First-principles data

A free-standing 0.47 nm diameter [111] nanowire of Mo (space group Im-3m) (3 atoms per repeat, 300 K, current along the wire) was studied in RPBE on rescaled r²SCAN geometries (remark: not checked against measurements; the relaxation wasn't fully converged; functionals differ widely on its moments; another spin state competes), where its ballistic Landauer conductance at μ − E_F = -0.2 eV equals 6.23 G₀, its ballistic Landauer conductance at μ − E_F = -0.1 eV equals 6.10 G₀, its ballistic Landauer conductance at μ − E_F = +0.1 eV equals 6.77 G₀ and its ballistic Landauer conductance at μ − E_F = +0.2 eV equals 6.29 G₀. Within r2SCAN meta-GGA, a freestanding nanowire (growth direction [100], diameter 1.24 nm) of As1 Ta1 (space group I4₁md) (24 atoms per repeat, as Ta12As12, 300 K, current along the wire) (remark: not checked against measurements; partly reconstructed from the ideal cut; magnetic here, unlike the bulk, perhaps spuriously; its moments gain little, and may vanish with more k-points; very sensitive to the Fermi level) is found to have a ballistic Landauer conductance at μ − E_F = -0.2 eV of 3.31 G₀, a ballistic Landauer conductance at μ − E_F = -0.1 eV of 3.59 G₀, a ballistic Landauer conductance at μ − E_F = +0.1 eV of 2.92 G₀ and a ballistic Landauer conductance at μ − E_F = +0.2 eV of 2.92 G₀. Within PBEsol on rescaled r²SCAN geometries, a freestanding nanowire (growth direction [001], diameter 0.55 nm) of Si1 Ti1 (space group Pnma) (8 atoms per repeat, as Ti4Si4, 300 K, current along the wire) (remark: not checked against measurements; a lower magnetic state may have been missed; the density wasn't fully converged) is found to have a ballistic Landauer conductance at μ − E_F = -0.2 eV of 0.175 G₀, a ballistic Landauer conductance at μ − E_F = -0.1 eV of 0.540 G₀, a ballistic Landauer conductance at μ − E_F = +0.1 eV of 1.25 G₀ and a ballistic Landauer conductance at μ − E_F = +0.2 eV of 2.62 G₀. A freestanding nanowire (growth direction [111], diameter 1.49 nm) of Al1 Ni1 (space group Pm3̄m) (74 atoms per repeat, as Al37Ni37, 300 K, current along the wire) was studied in r2SCAN meta-GGA (remark: not checked against measurements), where its conductance in the ballistic limit equals 20.2 G₀, its Sharvin conductance per unit cross section G_Sh/A equals 0.894 ×10¹⁵ S/m², its ratio of ballistic conductance per cross-sectional area to that of the bulk equals 0.827 and its ratio of electrical conductivity to that of the bulk for a common constant relaxation time equals 0.544. Within PBEsol on rescaled r²SCAN geometries, a freestanding nanowire (growth direction [110], diameter 0.61 nm) of As1 Nb1 (space group I4₁md) (8 atoms per repeat, as Nb4As4, 300 K, current along the wire) (remark: not checked against measurements; partly reconstructed from the ideal cut) is found to have a ballistic Landauer conductance at μ − E_F = -0.2 eV of 3.07 G₀, a ballistic Landauer conductance at μ − E_F = -0.1 eV of 3.00 G₀, a ballistic Landauer conductance at μ − E_F = +0.1 eV of 3.00 G₀ and a ballistic Landauer conductance at μ − E_F = +0.2 eV of 3.00 G₀. Within PBEsol on rescaled r²SCAN geometries, a freestanding nanowire (growth direction [111], diameter 0.43 nm) of Rh (space group Fm3̄m) (7 atoms per repeat, 300 K, current along the wire) (remark: not checked against measurements; functionals differ widely on its moments; a lower magnetic state may have been missed) is found to have a ballistic Landauer conductance at μ − E_F = -0.2 eV of 2.71 G₀, a ballistic Landauer conductance at μ − E_F = -0.1 eV of 0.992 G₀, a ballistic Landauer conductance at μ − E_F = +0.1 eV of 1.46 G₀ and a ballistic Landauer conductance at μ − E_F = +0.2 eV of 1.33 G₀. Within r2SCAN meta-GGA, a free-standing 1.21 nm diameter [100] nanowire of NiSi2 (space group Fm-3m) (48 atoms per repeat, as Ni16Si32, 300 K, current along the wire) (remark: not checked against measurements; very sensitive to the Fermi level) is found to have a ballistic Landauer conductance at μ − E_F = -0.2 eV of 10.8 G₀, a ballistic Landauer conductance at μ − E_F = -0.1 eV of 8.80 G₀, a ballistic Landauer conductance at μ − E_F = +0.1 eV of 5.55 G₀ and a ballistic Landauer conductance at μ − E_F = +0.2 eV of 5.06 G₀. Within RPBE on rescaled r²SCAN geometries, a freestanding nanowire (growth direction [010], diameter 1.65 nm) of Ni1 Si1 (space group Pnma) (60 atoms per repeat, as Ni30Si30, 300 K, current along the wire) (remark: not checked against measurements; partly reconstructed from the ideal cut) is found to have a ballistic Landauer conductance at μ − E_F = -0.2 eV of 16.5 G₀, a ballistic Landauer conductance at μ − E_F = -0.1 eV of 15.7 G₀, a ballistic Landauer conductance at μ − E_F = +0.1 eV of 15.0 G₀ and a ballistic Landauer conductance at μ − E_F = +0.2 eV of 13.7 G₀. Within RPBE on rescaled r²SCAN geometries, a free-standing 0.85 nm diameter [2-1-10] nanowire of WC (space group P-6m2) (16 atoms per repeat, as W8C8, 300 K, current along the wire) (remark: not checked against measurements; functionals differ widely on its moments; its moments gain little, and may vanish with more k-points) is found to have a ballistic Landauer conductance at μ − E_F = -0.2 eV of 5.21 G₀, a ballistic Landauer conductance at μ − E_F = -0.1 eV of 6.20 G₀, a ballistic Landauer conductance at μ − E_F = +0.1 eV of 5.69 G₀ and a ballistic Landauer conductance at μ − E_F = +0.2 eV of 6.93 G₀. A free-standing 0.92 nm diameter [2-1-10] nanowire of TaN (space group P-6m2) (18 atoms per repeat, as Ta9N9, 300 K, current along the wire) was studied in PBEsol on rescaled r²SCAN geometries (remark: not checked against measurements; functionals differ widely on its moments; another spin state competes), where its conductance in the ballistic limit equals 4.24 G₀, its Sharvin conductance per unit cross section G_Sh/A equals 0.502 ×10¹⁵ S/m², its ratio of ballistic conductance per cross-sectional area to that of the bulk equals 10.8, its ratio of electrical conductivity to that of the bulk for a common constant relaxation time equals 11.1 and its majority-spin fraction of the ballistic conductance equals 53 %. A freestanding nanowire (growth direction [110], diameter 1.5 nm) of Al1 Pt1 (space group P2₁3) (84 atoms per repeat, as Al42Pt42, 300 K, current along the wire) was studied in r2SCAN meta-GGA (remark: not checked against measurements; magnetic here, unlike the bulk, perhaps spuriously; functionals differ widely on its moments; the k-mesh may miscount a channel), where its ballistic Landauer conductance at μ − E_F = -0.2 eV equals 3.78 G₀, its ballistic Landauer conductance at μ − E_F = -0.1 eV equals 3.88 G₀, its ballistic Landauer conductance at μ − E_F = +0.1 eV equals 4.18 G₀ and its ballistic Landauer conductance at μ − E_F = +0.2 eV equals 3.36 G₀. A freestanding nanowire (growth direction [001], diameter 1.02 nm) of Mo1 Si2 (space group I4/mmm) (48 atoms per repeat, as Mo16Si32, 300 K, current along the wire) was studied in PBEsol on rescaled r²SCAN geometries (remark: not checked against measurements; the k-mesh may miscount a channel), where its ballistic Landauer conductance at μ − E_F = -0.2 eV equals 7.58 G₀, its ballistic Landauer conductance at μ − E_F = -0.1 eV equals 5.89 G₀, its ballistic Landauer conductance at μ − E_F = +0.1 eV equals 4.02 G₀ and its ballistic Landauer conductance at μ − E_F = +0.2 eV equals 4.27 G₀. A free-standing 0.46 nm diameter [100] nanowire of Mo2N (space group I41/amd) (6 atoms per repeat, as Mo4N2, 300 K, current along the wire) was studied in PBEsol + non-self-consistent spin-orbit coupling on rescaled r²SCAN geometries (remark: not checked against measurements; run without spin, though it may be magnetic), where its ballistic Landauer conductance at μ − E_F = -0.2 eV equals 2.93 G₀, its ballistic Landauer conductance at μ − E_F = -0.1 eV equals 2.77 G₀, its ballistic Landauer conductance at μ − E_F = +0.1 eV equals 2.02 G₀ and its ballistic Landauer conductance at μ − E_F = +0.2 eV equals 2.00 G₀. A freestanding nanowire (growth direction [100], diameter 0.59 nm) of Rh1 Si1 (space group P2₁3) (10 atoms per repeat, as Rh5Si5, 300 K, current along the wire) was studied in PBEsol on rescaled r²SCAN geometries (remark: not checked against measurements; partly reconstructed from the ideal cut), where its ballistic Landauer conductance at μ − E_F = -0.2 eV equals 1.34 G₀, its ballistic Landauer conductance at μ − E_F = -0.1 eV equals 1.01 G₀, its ballistic Landauer conductance at μ − E_F = +0.1 eV equals 1.00 G₀ and its ballistic Landauer conductance at μ − E_F = +0.2 eV equals 1.02 G₀. Within RPBE on rescaled r²SCAN geometries, a freestanding nanowire (growth direction [110], diameter 0.76 nm) of Al1 Ti1 (space group P4/mmm) (indices of the four-atom cell, 8 atoms per repeat, as Al4Ti4, 300 K, current along the wire) (remark: not checked against measurements) is found to have a conductance in the ballistic limit of 5.19 G₀, a Sharvin conductance per unit cross section G_Sh/A of 0.860 ×10¹⁵ S/m², a ratio of ballistic conductance per cross-sectional area to that of the bulk of 1.02, a ratio of electrical conductivity to that of the bulk for a common constant relaxation time of 0.846 and a majority-spin fraction of the ballistic conductance of 66 %. Within RPBE on rescaled r²SCAN geometries, a freestanding nanowire (growth direction [110], diameter 0.93 nm) of Nb1 P1 (space group I4₁md) (20 atoms per repeat, as Nb10P10, 300 K, current along the wire) (remark: not checked against measurements; partly reconstructed from the ideal cut; functionals differ widely on its moments; the k-mesh may miscount a channel) is found to have a ballistic Landauer conductance at μ − E_F = -0.2 eV of 3.82 G₀, a ballistic Landauer conductance at μ − E_F = -0.1 eV of 3.31 G₀, a ballistic Landauer conductance at μ − E_F = +0.1 eV of 4.32 G₀ and a ballistic Landauer conductance at μ − E_F = +0.2 eV of 3.30 G₀.